{"compound": "Hf2ZrB6", "space_group": "P6/mmm", "method": "r²SCAN", "field gradient Vzz (Hf) [×10²¹ V/m²]": 10.5, "field gradient's asymmetry (Hf)": 0.00, "quadrupole coupling size (Hf) [MHz]": 854, "highest NQR line (Hf) [MHz]": 183, "field gradient Vzz (Zr) [×10²¹ V/m²]": 4.31, "field gradient's asymmetry (Zr)": 0.00}